Task: estimate the r2SCAN meta-GGA result for the (110) surface of PtAs2 [Pa-3].
Answer: surface formation energy 1.52 J m-2

Q: What does r2SCAN meta-GGA give for a (001)-oriented surface of VO(PO4) [P4/nmm, No. 129]?
A: The surface formation energy is 0.07 J m-2.

Task: estimate the r2SCAN meta-GGA result for a (11-23)-oriented surface of BiMg2GaO6 [R3, No. 146] (remark: may be polar).
Answer: surface formation energy 1.33 J m-2

Task: estimate the r2SCAN+rVV10 result for a (101)-oriented surface of NaGaGeSe4 [I-4, No. 82] (remark: perhaps lowered by a distortion).
Answer: surface formation energy 0.59 J m-2